## AlGaS₃ (space group C2/m, no. 12), (100) surface, 22.7 Å thick
DFT-PBE results
mean distance to the nearest neighbour: 2.331 Å
distance between the film's outermost nuclei: 20.60 Å
shortest distance between two atoms: 2.276 Å

## α-MgH2 (space group P42/mnm), (001) surface, 9.0 Å film
r2SCAN+D4 results
ionization potential: 5.73 eV

## YNbO4 (space group P2/c), (001) surface, 10.5 Å film
SCAN results
ionization potential: 7.48 eV

## Zn₂Ag₃ (space group R3̄m, no. 166), magnesium dopant on a zinc site, 1/14 substitution
PET-MAD-S 1.6 (machine-learned potential) results
substitution energy: -0.32 eV

## Ge, (111) surface, hydrogen-terminated film, 13.1 Å thick
DFT-PBEsol results
surface energy relative to the bulk and H2 molecules: 0.313 J/m²

## Ru₂NbTi (space group P4/mmm, no. 123), (110) surface, 4.3 Å thick
DFT-PBE results
remark: doubtful: it includes the strain energy of another functional's geometry
surface energy: 2.12 J/m2

## hexagonal ZnTe (space group P6₃mc, no. 186), (112̄0) surface, 8.7 Å thick
PBE+D3 results
ionization potential: 5.32 eV
observed: ZnTe (F-43m): ionisation energy = 5.79 eV

## Hf2Zr2N3 (space group R3m), neutral Zr vacancy (3-fold site), under -0.8% of biaxial strain in the (0001) plane (on the ordered crystal's own axes), 28-atom cell, from the pure elements
MACE-MPA-0 (machine-learned potential) results
formation energy: 3.14 eV

## ordered In₀.₅Ga₀.₅S₀.₅Se₀.₅ (space group P3m1, no. 156), germanium dopant on a gallium site (next to 1 Ga and 3 S), 1/8 substitution
PBE+D3(BJ) results
lattice constant a: 3.839 Å
lattice constant c: 16.04 Å
mean distance from the doped site to its 4 nearest neighbours: 2.495 Å
change in volume per atom: 0.819 %

## Ni₂CoSi₆ (space group P3̄m1, no. 164), (101̄0) surface, 9.9 Å thick
DFT-r2SCAN results
remark: doubtful
density of states within about 0.2 eV of the Fermi level: 0.309 states/eV per atom

## SnTiSr₂O₆ (space group I4/m, no. 87), (100) surface, 5.7 Å thick
DFT-PBE results
electron affinity: 2.49 eV

## ordered LaSc₄Al₀.₅In₀.₅N₆ (space group C2/m, no. 12)
rev-vdW-DF2 results
remark: doubtful: it includes the strain energy of another functional's geometry
formation energy: -1.67 eV/atom